In₂SbAs in P2₁2₁2₁ | r²SCAN+rVV10 | atomic volume 33 Å^3/atom
Li3Sb(OH)6Cl2 in C2 | HSE06 | theoretical smallest direct band-gap energy Eg,dir 5.83 eV